Computed values

According to GGA-PBEsol, ordered Sc₀.₂₅In₀.₂₅Al₀.₅N (C2/m) has an E_f of -1.04 eV per atom.
At the TASK level, Mo₃NbS₄Se₂Te₂ (P3m1) shows an electronic DOS in a window of about ±0.4 eV centered on the Fermi energy of 0.371 states/eV per atom.
According to WC, Ag₃CdPt₆ (Pm) ((010) in-plane biaxial strain of +1.5%) has an electronic DOS in a window of about ±0.2 eV centered on the Fermi energy of 0.643 states/eV per atom.
According to optB86b-vdW, Zr2TiAu (P4/mmm) (+1.6% biaxial strain in the (100) plane) has a cell volume per atom of 20.0 Å3/atom.
According to r2SCAN-L, ordered ZnS₀.₅Se₀.₅ (I-42d) has a cell volume per atom of 21.2 Å3/atom.
At the N12 level, Ti2WC2Si (P63mc) shows a cell volume per atom of 11.4 Å3/atom.
At the GGA-PBEsol level, SnSiGe2 (P3m1) (+3% uniaxial strain along [1-100]) (remark: doubtful: differences from other cells or methods may come from unequal k-meshes, smearings or other settings; without LO-TO splitting) shows a maximum zone-center phonon frequency (no LO-TO splitting) of 372 1/cm.
According to r²SCAN, Rb3TeF (Pm-3m) (+3% biaxial strain in the (001) plane, other dimensions held) has a computed band gap of 2.50 eV.
According to r²SCAN, silver aluminum telluride (AgAlTe₂) (P-4m2) has a bulk modulus B of 48 GPa.
At the WC level, Mg₃STe₂ (P-3m1) shows a computed band gap of 0.46 eV.
According to vdW-DF-C09, Zn₃YSb₃ (P6₃/mmc) (remark: doubtful: it includes the strain energy of another functional's geometry) has an E_f of -0.16 eV per atom.
According to optB88-vdW, TaVGe₄ (C2/m) has a cell volume per atom of 16.0 Å3/atom.